Calculated properties

NiV8 in I4/mmm, tetragonal; MACE-MPA-0 (machine-learned potential); lowest ω_opt(Γ) (< 0 if imaginary): 118.0 cm-1
HfHgZr4 in P4/mmm, tetragonal; PET-OMat-S (machine-learned potential); lowest ω_opt(Γ) (< 0 if imaginary): 48.33 cm-1
CaGe4O4 in I41/amd, tetragonal; MACE-MPA-0 (machine-learned potential); lowest ω_opt(Γ) (< 0 if imaginary): -100.1 cm-1
BiBr6InNa2 in R3, rhombohedral; r2SCAN; lowest ω_opt(Γ) (< 0 if imaginary): 36.25 cm-1
Ca2Sn2Zn in C2/m, monoclinic; SevenNet-l3i5 (machine-learned potential); lowest ω_opt(Γ) (< 0 if imaginary): 40.16 cm-1
C9H5F3MoO3 in P1, triclinic, at 2 GPa; rVV10; lowest ω_opt(Γ) (< 0 if imaginary): 54.96 cm-1
TaCr5 in Cmmm; SevenNet-l3i5 (machine-learned potential); lowest ω_opt(Γ) (< 0 if imaginary): 93.06 cm-1
Bi4Hf2Ta3 in Cm, monoclinic; PET-MAD-S 1.6 (machine-learned potential); lowest ω_opt(Γ) (< 0 if imaginary): 47.10 cm-1